hydroxylated (-111) surface of monoclinic HfO2 with 2.3 terminal and 2.3 bridging OH groups per nm², surface Hf atom (bonded to 6 O, and to Cl of the adsorbate; 1.6 Å below the adsorbate-free surface's top heavy atom; one of 3 alike) beside reacted SiCl4 (split into Cl3Si (on Hf and O) and Cl (on Hf)), coverage 0.76 per nm² by r2SCAN ΔSCF on r2SCAN+rVV10 geometries (remark: its lab check passed, but had no case like this; other products may be lower; less sure for a transition metal in a compound) => core-level Hf 4f7/2 binding-energy shift (relative to the substrate's own line) 0.33 eV, initial-state part of the Hf 4f7/2 shift (relative to the substrate's own line) 0.24 eV, final-state (screening) part of the Hf 4f7/2 shift (relative to the substrate's own line) 0.09 eV